DFT results

Within r2SCAN molecular dynamics, the recoil ejection of AlF from the surface of surface obtained by adding 8.9 F atoms per nm² to bare Al(110) (kick along the outward normal to the group AlF as a whole, which has 4 Al-F and 1 Al-Al bonds to the surface and whose Al lies 1.43 Å below the highest atom, 0.90 nm² cell at 0 K, one trajectory after a recoil of 11.63 eV) is found to have a magnetic moment within the AlF's atomic spheres (at 7.77 fs) of 0.00 μB, a magnetic moment within the AlF's atomic spheres (at 15.92 fs) of 0.00 μB, a magnetic moment within the AlF's atomic spheres (at 26.68 fs) of 0.28 μB, a magnetic moment within the AlF's atomic spheres (at 37.68 fs) of 0.35 μB, a magnetic moment within the AlF's atomic spheres (at 50.56 fs) of 0.33 μB and a magnetic moment within the AlF's atomic spheres (at 65.28 fs) of 0.31 μB.